First-principles data

amorphous In-Ga-O with In:Ga = 1:5, metal with a share of the trapped electrons at an O vacancy holding one H (charge -1; with two electrons trapped on metals) | HSE06 ΔSCF on r2SCAN geometries (remark: not checked against measurements; a learned potential made the glass; some sites include a lasting rearrangement of the glass; most sites are probably less stable than at charge +1) | Ga 2p ΔBE spread (1σ over the 7 selected sites that are Ga): 0.17 eV
amorphous Ga-Zn-O with Ga:Zn = 1:2, metal atom (of those within 4 Å) whose 1s level changes most at interstitial H (charge +1) | r2SCAN ΔSCF (remark: not checked against measurements; a learned potential made the glass; most sites include a lasting rearrangement of the glass) | Ga 2p ΔBE spread (1σ over the 5 selected sites that are Ga): 0.27 eV